Within r2SCAN, monoclinic La2PdInO6 in P2_1/c, #14 is found to have a volume per atom of 13.7 Å^3/atom.
cubic NaCeOsH6 in F-43m, #216 was studied in r2SCAN, where its volume per atom equals 10.6 Å^3/atom.
triclinic C10H9BrN2O3 in P-1, #2 was studied in r2SCAN+rVV10, where its volume per atom equals 10.0 Å^3/atom.
Within r2SCAN+rVV10, monoclinic Hg3PuS2Cl6 in C2/m, #12 is found to have a volume per atom of 27.1 Å^3/atom.
Within r2SCAN, hexagonal Zr6Si2B in P-62m, #189 is found to have a volume per atom of 18.7 Å^3/atom.
Zr4CuN2 in Cmcm was studied in r2SCAN, where its volume per atom equals 15.3 Å^3/atom.
tetragonal Ca2Pt3CuAs4 in P-4m2, #115 was studied in r2SCAN, where its volume per atom equals 18.9 Å^3/atom.
tetragonal V2RhPt9 in P4/mmm, #123 was studied in r2SCAN, where its volume per atom equals 14.8 Å^3/atom.